SiO$_2$ (amorphous, dried, strained exposed Si, 1.4 free OH/nm²), reaction [C6H5N]H* + Hf(NMe2)4 → [C6H5N]Hf(NMe2)3* + HNMe2 (Hf(NMe2)4 = tetrakis(dimethylamido)hafnium) at a full inhibitor layer of aniline (bound by aniline → C6H6N* + H*; 1.4 per nm²), 1.45 nm² of surface per supercell
functional: ωB97M-V//r2SCAN+rVV10
remark: not checked against measurements; a higher saddle may lie on the way; an unconfirmed saddle; one patch of a glass that a learned potential made; the slab has a lower form
transition-state energy relative to the separated reactants: -0.57 eV
reaction barrier from the adsorbed state: 1.52 eV

bare (0001) face of cobalt, reaction C4H10O3P* + H2 → BuPO3H2 + H* at a full inhibitor layer of butylphosphonic acid (bound by BuPO3H2 → PC4H10O3* + ½ H2; 5.4 per nm²), A = 1.47 nm², P = 10 Pa
functional: transition-state theory on rev-vdW-DF2//r2SCAN+rVV10
remark: r2SCAN+rVV10 missed its lab check on layers' densities and losses
log10(k$_{rev}$/s⁻¹) at 250 °C: 8.8
log10 of the reaction probability per impingement at T = 250 °C: -11.0

aminated (001) surface of monoclinic HfO$_2$ with bridging NH$_2$ and OH densities of 3.8 and 3.8 nm⁻², respectively, reaction C4H9S* → C4H8 + S* + H* at a full inhibitor layer of butanethiol (bound by BuSH + NH2* → C4H9S* + NH3; 3.8 per nm²), 1.06 nm² of surface per supercell
functional: transition-state theory on rev-vdW-DF2//r2SCAN+rVV10
remark: r2SCAN+rVV10 missed its lab check on layers' densities and losses; a higher saddle may lie on the way; other bonds change too; the slab has a lower form; with estimated vibrations
log10 of the forward rate constant in s⁻¹ at 250 °C: -12.7

clean TiN(100), trihydrido(trimethylamine)aluminium adsorbed, 1.16 nm² of surface per supercell
functional: transition-state theory on r2SCAN+rVV10
remark: not checked against measurements; its electronic state is in doubt
activation energy for molecular desorption from the Arrhenius equation at 250 °C: 1.99 eV
log10 of the prefactor of molecular desorption in s⁻¹ at 250 °C: 17.8
lg(k$_{des}$/s⁻¹), molecular desorption, T = 150 °C: -6.0
lg(k$_{des}$/s⁻¹), molecular desorption, T = 250 °C: -1.4
lg(k$_{des}$/s⁻¹), molecular desorption, T = 350 °C: 1.7
lg(k$_{des}$/s⁻¹), molecular desorption, T = 450 °C: 3.9

AlN(0001) fully covered by NH$_2$ and NH$_3$ in a 3:1 ratio, one per top Al site, reaction N-H* + Si(nPr)(OMe)3 → N-Si(nPr)(OMe)2* + MeOH (Si(nPr)(OMe)3 = trimethoxy(propyl)silane), A = 1.00 nm², P = 10 Pa
functional: transition-state theory on optB88-vdW//r2SCAN+rVV10
remark: r2SCAN+rVV10 missed its lab check on sticking probabilities; a higher saddle may lie on the way; an unconfirmed saddle; from a constrained structure, not a true saddle; the polar slab has an unscreened field
log10(net TOF / s⁻¹) at 150 °C, without competing reactions: -18.6
log10(net TOF / s⁻¹) at 250 °C, without competing reactions: -16.1
log10(net TOF / s⁻¹) at 350 °C, without competing reactions: -14.3
log10(net TOF / s⁻¹) at 450 °C, without competing reactions: -13.1

bare (0001) face of ruthenium, reaction C5H9O2* → C5H9O* + O* at a full inhibitor layer of pivalic acid (bound by tBuCOOH → C5H9O2* + ½ H2; 3.8 per nm²), 1.57 nm² of surface per supercell
functional: transition-state theory on optB88-vdW//r2SCAN+rVV10
remark: r2SCAN+rVV10 missed its lab check on layers' densities and losses; faster ways of decomposing weren't searched; the loss may only thin the layer; the product can fall back, so it assumes a further step that takes 1 s; the products may lie far above their lowest places; with estimated vibrations
log10(net TOF / s⁻¹) at 150 °C, without competing reactions: -4.8
log10(net TOF / s⁻¹) at 250 °C, without competing reactions: -4.0
log10(net TOF / s⁻¹) at 350 °C, without competing reactions: -3.4
log10(net TOF / s⁻¹) at 450 °C, without competing reactions: -2.9

bare cubic TaN(100), distorted versus amorphous SiO2 with 4.1 OH per nm², initial uptake of (benzene)(1,3-cyclohexadiene)ruthenium with no inhibitor, precursor supplied at 10 Pa
functional: transition-state theory on r2SCAN+rVV10 (no better than guessing on published processes)
remark: this method missed its lab check on sticking probabilities; first steps on ideal surfaces, not a film's selectivity; one patch of a glass that a learned potential made; the limits are for a further step that takes 1 s or no time; the slab has a lower form; this approach missed its lab check on selectivity; uptake on SiO2 may be too low; uptake on TaN(100) may be too high
log₁₀ of uptake rate on TaN(100) over SiO$_2$ (lower limit, 150 °C): 1.6
log₁₀ of uptake rate on TaN(100) over SiO$_2$ (lower limit, 250 °C): 2.3
log₁₀ of uptake rate on TaN(100) over SiO$_2$ (lower limit, 350 °C): 2.8
upper limit of the base-10 logarithm of the uptake rate on TaN(100) relative to SiO$_2$ at 150 °C: 4.2
upper limit of the base-10 logarithm of the uptake rate on TaN(100) relative to SiO$_2$ at 250 °C: 7.1
upper limit of the base-10 logarithm of the uptake rate on TaN(100) relative to SiO$_2$ at 350 °C: 9.0

bare (110) face of tungsten, reaction Hf(NMe2)4 → C8H23HfN4* + H* (by C-H scission; Hf(NMe2)4 = tetrakis(dimethylamido)hafnium) at a full inhibitor layer of diethyl disulfide (bound by Et2S2 → 2 C2H5S*; 2.7 per nm²), less one molecule per cell,, 1.48 nm² of surface per supercell
functional: rev-vdW-DF2//r2SCAN+rVV10
remark: not checked against measurements
ΔE, separated reactants → adsorbed products: -1.14 eV

bare (111) face of copper, reaction RuO4 → RuO3* + O* at a full inhibitor layer of isopropanol (bound by iPrOH → C3H7O* + ½ H2; 3.4 per nm²), less one molecule per cell,, 1.48 nm² of surface per supercell
functional: r2SCAN+rVV10
reacting Ru-O distance at the transition state: 2.53 angstrom
reacting Ru-Cu distance at the transition state: 2.62 angstrom
reacting O-Cu distance at the transition state: 1.91 angstrom

uncovered cubic TaN(100) in a distorted form, reaction HfCp(NMe2)3 → C11H22HfN3* + H* (by C-H scission, on the surface's metal atoms; HfCp(NMe2)3 = (cyclopentadienyl)tris(dimethylamido)hafnium), 1.54 nm² of surface per supercell
functional: r2SCAN+rVV10
remark: this method missed its lab check on barriers; a structure isn't fully relaxed; the ideal slab's distortion is peculiar to this cell
transition-state energy relative to the separated reactants: -2.69 eV

bare Pt(111), tricarbonyl(trimethylenemethane)ruthenium adsorbed on a full inhibitor layer of pyridine (bound by pyridine → C5H4N* + ½ H2; 4.2 per nm²), 1.67 nm² cell, gas at 10 Pa
functional: transition-state theory on rev-vdW-DF2//r2SCAN+rVV10
remark: not checked against measurements; with estimated vibrations
log10 of the equilibrium fractional coverage by the intact molecule at 250 °C, ignoring reactions: -10.3

β-Si$_3$N$_4$(0001) surface with 6.0 Cl atoms and 6.0 NH groups per nm², reaction N-H* + HfCl4 → N-HfCl3* + HCl, A = 1.50 nm², P = 10 Pa
functional: transition-state theory on r2SCAN+rVV10
remark: this method missed its lab check on sticking probabilities; a lower path may exist; with estimated vibrations
log10 of the prefactor of the reaction from the adsorbed state in s⁻¹ at 250 °C: 11.8
log10 k$_{fwd}$ (k$_{fwd}$ in s⁻¹, adsorbed reactant) at 250 °C: -22.8

hydroxylated monoclinic ZrO$_2$ ($\bar{1}$11) surface, 4.5 bridging OH/nm², with the reaction product of O-H* + MoO$_2$Br$_2$ → O-MoO$_2$Br* + HBr, H2 adsorbed, 1.33 nm² of surface per supercell
functional: HSE06-D3(BJ)//r2SCAN+rVV10
remark: not checked against measurements
molecular adsorption energy (negative if bound): -0.20 eV

native oxide of molybdenum, modeled as amorphous MoO$_3$ with 4.1 OH per nm², reaction O-[C4H12NSi]* + MoCl5 → O-MoCl4* + [C4H12NSi]Cl at a full inhibitor layer of bis(dimethylamino)dimethylsilane (bound by SiMe2(NMe2)2 + H* → SiC4H12N* + C2H7N; 2.0 per nm²), less one molecule per cell,, A = 1.46 nm², P = 10 Pa
functional: transition-state theory on r2SCAN+rVV10
remark: not checked against measurements; an unconfirmed saddle; one patch of a glass that a learned potential made; with estimated vibrations
log10(net TOF / s⁻¹) at 250 °C, without competing reactions: -3.9
log10(net TOF / s⁻¹) at 400 °C, without competing reactions: -2.8
log10(net TOF / s⁻¹) at 550 °C, without competing reactions: -2.3

non-crystalline Al$_2$O$_3$ with 7.2 surface OH groups per square nanometer, reaction O-H* + SiMe2(NMe2)2 → O-SiMe2(NMe2)* + HNMe2 (SiMe2(NMe2)2 = bis(dimethylamino)dimethylsilane), A = 1.11 nm², P = 10 Pa
functional: transition-state theory on rev-vdW-DF2//r2SCAN+rVV10
remark: this method missed its lab check on sticking probabilities; one patch of a glass that a learned potential made; the slab has a lower form
log10(k$_{rev}$/s⁻¹) at 250 °C: 4.0

Cu$_2$O(100) with a bridging OH density of 5.6 nm⁻², as a model of the native oxide on Cu, HfCl4 adsorbed on a full inhibitor layer of bis(dimethylamino)dimethylsilane (bound by SiMe2(NMe2)2 + H* → SiC4H12N* + C2H7N; 1.4 per nm²), less one molecule per cell,, 1.43 nm² of surface per supercell
functional: transition-state theory on optB88-vdW//r2SCAN+rVV10
remark: not checked against measurements; with estimated vibrations
activation energy for molecular desorption from the Arrhenius equation at 250 °C: 1.61 eV
lg(k$_{des}$/s⁻¹), molecular desorption, T = 150 °C: -2.2
lg(k$_{des}$/s⁻¹), molecular desorption, T = 250 °C: 1.5
lg(k$_{des}$/s⁻¹), molecular desorption, T = 350 °C: 4.0

Si(110), with one H on each top Si atom, reaction Ru(dmbd)(CO)3 → Ru(dmbd)(CO)2* + CO (Ru(dmbd)(CO)3 = tricarbonyl(2,3-dimethylbutadiene)ruthenium), 1.25 nm² cell, gas at 10 Pa
functional: transition-state theory on optB88-vdW//r2SCAN+rVV10
remark: r2SCAN+rVV10 missed its lab check on sticking probabilities
log10(net TOF / s⁻¹) at 150 °C, without competing reactions: -11.8
log10(net TOF / s⁻¹) at 250 °C, without competing reactions: -9.6
log10(net TOF / s⁻¹) at 350 °C, without competing reactions: -8.2
log10(net TOF / s⁻¹) at 450 °C, without competing reactions: -7.1

unpassivated (010)-oriented NiSi (Pnma axes, with b the smallest lattice constant), reaction Mo(CO)6 → MoC5O5* + CO*, 1.13 nm² of surface per supercell
functional: r2SCAN+rVV10
remark: the slab has a lower form
net Bader charge of the reacting Ni atom at the TS: -0.38 e
net Bader charge of the reacting Si atom at the TS: 0.28 e
net Bader charge of the reacting Mo atom at the TS: 1.45 e
net Bader charge of the reacting C atom at the TS: 0.85 e

clean (001) surface of C54-type TiSi$_2$, H2O adsorbed on a full inhibitor layer of acetylacetone (enol) (bound by Hacac → C5H7O2* + H*; 2.6 per nm²), 1.57 nm² of surface per supercell
functional: r2SCAN+rVV10
remark: includes a rearrangement of the surface; the slab has a lower form
shortest adsorbate–surface O–Ti distance (O of the adsorbate, Ti of the surface): 2.11 angstrom
shortest adsorbate–surface H–O distance (H of the adsorbate, O of the surface): 1.43 angstrom
maximum fractional increase in the molecule's O-H bond length upon adsorption: 9 %
Bader charge of the adsorbate: -0.01 e

H/Si$_{0.5}$Ge$_{0.5}$(100)-(2×1) (two H per dimer, one on each atom), MoO2Cl2 adsorbed, 1.22 nm² of surface per supercell
functional: r2SCAN+rVV10
remark: one random arrangement of the alloy
shortest adsorbate–surface Mo–H distance (Mo of the adsorbate, H of the surface): 2.54 angstrom